lutetium orthoaluminate (LuAlO3) (No. 161), (0001) biaxial strain, ε_∥ = +1.6%, ε_⊥ = 0 by GGA-PBEsol (remark: without LO-TO splitting) => highest zone-center phonon 706 cm⁻¹